- Si(100) 2×1 with both atoms of every dimer bearing one H, etch step (*Si)Si(OH)3 + H2O(g) → *SiH + Si(OH)4(g) (H2O breaking the last Si-Si back bond; once the site has reacted with 2 H2O), surface unit cell of 1.18 nm²: rev-vdW-DF2//r²SCAN+rVV10 (remark: r2SCAN+rVV10 missed its lab check on barriers; a higher saddle may lie on the way) forward activation barrier starting from the adsorbed reactant 1.39 eV, TS energy relative to separated reactants 0.98 eV, ETS − E_products(ads) 2.31 eV
- hydroxylated α-cristobalite SiO2(101) with 4.9 single silanols per nm², reaction O-Zr(NEtMe)3* + NH3 → O-Zr(NH2)(NEtMe)2* + HNEtMe (co-reactant's ligand exchange; following O-H* + Zr(NEtMe)4 → O-Zr(NEtMe)3* + HNEtMe; the grafted Zr is bonded to one O and one OH of the surface), surface cell area 1.63 nm²: r²SCAN+rVV10 (remark: this method missed its lab check on barriers; a lower path may exist) surface reaction barrier from the adsorbed reactant, E_act 0.57 eV, transition state energy with respect to the isolated reactants -0.24 eV, reverse barrier height with respect to an intermediate 0.26 eV, overall energy barrier including desorption (largest rise from any state to a later one) 1.42 eV